Computed values

[PET-OMat-S (machine-learned potential)] SrN6 in P21/m: lowest ω_opt(Γ) (< 0 if imaginary) = 58.12 cm⁻¹
[SevenNet-l3i5 (machine-learned potential)] yttrium scandium aluminum nitride YSc₅AlN₇ in R3m: lowest ω_opt(Γ) (< 0 if imaginary) = 78.60 cm⁻¹
[PET-MAD-S 1.6 (machine-learned potential)] strontium tungsten selenide Sr₃WSe₆ in C2/m: lowest ω_opt(Γ) (< 0 if imaginary) = -76.06 cm⁻¹
[MACE-MPA-0 (machine-learned potential)] titanium iron nitride Ti₂FeN in R-3m (remark: doubtful: it relaxed to a cell whose proportions differ from the given one's by over 8%): lowest ω_opt(Γ) (< 0 if imaginary) = 121.3 cm⁻¹
[rVV10] CS₁₄ in R-3m, at a pressure of 1.5 GPa: lowest ω_opt(Γ) (< 0 if imaginary) = 37.25 cm⁻¹
[PET-MAD-S 1.6 (machine-learned potential)] CsKGa2Pb2 in P4mm (remark: doubtful: it relaxed to a cell whose proportions differ from the given one's by over 8%): lowest ω_opt(Γ) (< 0 if imaginary) = 13.29 cm⁻¹
[SevenNet-l3i5 (machine-learned potential)] Sc-Mn-Ga compound ScMnGa in P4/nmm: lowest ω_opt(Γ) (< 0 if imaginary) = 96.61 cm⁻¹
[GFN1-xTB (tight binding)] Pd-Cd compound Pd₈Cd in I4/mmm: lowest ω_opt(Γ) (< 0 if imaginary) = 68.22 cm⁻¹
[EAM (force field)] Co-Cu-Ag-Ni compound Co₂Cu₄AgNi in Pmm2: lowest ω_opt(Γ) (< 0 if imaginary) = 53.15 cm⁻¹
[MACE-MPA-0 (machine-learned potential)] kravtsovite (PdAg₂S): lowest ω_opt(Γ) (< 0 if imaginary) = 30.68 cm⁻¹
[PET-OMAD-S (machine-learned potential)] NaLiInSbS₄ in P2/m: lowest ω_opt(Γ) (< 0 if imaginary) = 58.77 cm⁻¹
[MACE-MPA-0 (machine-learned potential)] Y-Nb-Ni-Sn compound YNbNi₂Sn₂ in R3m: lowest ω_opt(Γ) (< 0 if imaginary) = 98.79 cm⁻¹